[HSE12] Ca2CrNbO6 (P21/c) (remark: not the ground state): net magnetic moment μ = 0.30 μB per atom
[GGA-PBEsol] (1 1 0)-oriented Ni5V surface (#12), film 12.5 angstroms in thickness: specific surface energy = 2.94 J/m^2
[HSE] SiN2 (#205), Ag at the Si position (AgSi), substitution level 1/16: calculated max. energy gap near E_F = 3.795 eV, calculated HOMO-LUMO energy gap ΔE_HL = 0.631 eV, net spin magnetic moment per cell = 1 μ_B, maximum local spin moment = 0.278 μ_B
[r²SCAN] (1 0 0)-oriented Fe4YSi2 surface (#136), film 7.0 angstroms in thickness: DOS near E_F (about ±0.2 eV) = 0.514 states/eV per atom, spin polarisation in the vicinity of the Fermi level = -22.03 %, maximum local spin moment = 2.932 μ_B
[GGA-PBEsol] Fe3S4 (#176): ΔH_f = -0.44 eV/atom
[r²SCAN] Co3Ir3W2 (#38): net spin magnetic moment per cell = 11.81 μ_B, maximum local spin moment = 1.307 μ_B
[GGA-PBEsol] (0 1 0)-oriented NdSBr surface (#14), film 10.5 angstroms in thickness: net magnetic moment μ = 1.00 μB per atom
[rev-vdW-DF2] SnPd, (110) surface slab, ≈10 Å thick, Sn → Ge substitution at the outermost Sn sites: DOS near E_F (about ±0.2 eV) = 0.370 states/eV per atom
[GGA-PBEsol] CrCoCu2O4 (#12), N at the O position (NO) (next to 3 Co and 1 Cu), substitution level 1/16 (remark: doubtful): net spin magnetic moment per cell = 0.048 μ_B, maximum local spin moment = 2.333 μ_B
[r²SCAN] (1 1 0)-oriented CrMo surface (#221), film 10.5 angstroms in thickness: work function φ = 4.66 eV
[HSE] rocksalt ZrN, Ta at the Zr position (TaZr), substitution level 1/27: DOS near E_F (about ±0.4 eV) = 0.277 states/eV per atom
[HSE] FeSO4 (Pmn21) (remark: not the ground state): calculated electronic band gap = 4.11 eV
[r²SCAN] BaMgAl3 (I-4m2): DOS near E_F (about ±0.4 eV) = 0.336 states/eV per atom
[HSE] InMnI3 (C2/m), (110) surface, 8.5 Å film (remark: not the ground state): net magnetic moment μ = 1.00 μB per atom
[GGA-PBEsol] NbIr3 (Pm-3m), W substituting for Nb, 1 in 8: DOS near E_F (about ±0.4 eV) = 0.406 states/eV per atom
[PBEsol+DMFT] (0 0 1)-oriented Ti2Zr2N3 surface (#12), film 5.1 angstroms in thickness: largest screened d-shell local moment in the paramagnetic phase = 0.186 μ_B, largest instantaneous d-shell moment m_inst = 1.479 μ_B, quasiparticle mass enhancement factor m*/m_b = 1.151